Simulation summary

GGA-PBEsol gives Cu1 P3 Si1 Sn1 [Cm] a calculated band gap of 0.00 eV.
GGA-PBEsol predicts that silver aluminum sulfide [Pna2₁] has a calculated band gap of 1.98 eV. In the lab, AgAlS2 (chalcopyrite, I-42d) shows a band gap of 3.13 eV.
HSE06 hybrid DFT gives Zr4WGe3 [I4/mcm] a calculated band gap of 0.00 eV.
HISS gives Al2 C3 V5 [R3̄m] (+1.5% shear, axes [11̄00] and [112̄0]) a calculated band gap of 0.00 eV.
rVV10 gives S4 Se2 Sn2 V1 [Cm] (without spin polarization) a calculated band gap of 0.00 eV.
HSE06 hybrid DFT gives MgSb4O8 [P-1] a calculated band gap of 2.81 eV.
HSE06 hybrid DFT predicts that Cd1 Cr1 I1 O6 [P3̄1c] (without spin polarization) has a calculated band gap of 0.00 eV.
r²SCAN-L gives B1 Se2 Ta2 [R3̄m] a calculated band gap of 0.00 eV.